PBE run on Zr2MoN3 (Immm), at 12 GPa finished: DOS within ~0.2 eV of EF = 0.416 states/eV per atom
r²SCAN+D3(BJ) run on VNF (Cmmm) (remark: not the ground state; doubtful: it includes the strain energy of another functional's geometry) finished: ΔHf = -1.70 eV atom⁻¹